* Li5Si3B5O16 in P-4: r2SCAN formation energy -2.69 eV per atom
* Y4SrAs4 in I4/mmm: r2SCAN+rVV10 formation energy -1.59 eV per atom
* Sn12Au4Ba in Im-3: r2SCAN formation energy -0.23 eV per atom
* ReCo2Al3Ge2 in P-1: r2SCAN formation energy -0.23 eV per atom
* Cu2Sr3Si4 in P-62m: r2SCAN+rVV10 formation energy -0.50 eV per atom
* Sn3TlBa4 in Pmm2: r2SCAN formation energy -0.77 eV per atom
* Fe3Al2Ge3 in P-1: r2SCAN formation energy -0.03 eV per atom
* CdSiP2 in I-42d: r2SCAN formation energy -0.29 eV per atom [measured: formation enthalpy = -108.8 kJ/mol]